Computed values

Within PBEsol, Er-doped polar orthorhombic Hf0.5Zr0.5O2 (Pca2₁) with Er on 6.25% of cation sites and charge-compensating vacancies on 1.56% of O sites ((111)-oriented film, ε = 0% (biaxial), one Hf15Zr15Er2O63 special quasirandom structure, monodomain, x1 along the long cell axis, x3 along P referenced to fluorite) (remark: not checked against measurements) is found to have an elastic constant C11 of 362 GPa, an elastic constant C22 of 373 GPa, an elastic constant C33 of 370 GPa, an elastic constant C23 of 127 GPa, an elastic constant C13 of 116 GPa and an elastic constant C12 of 147 GPa.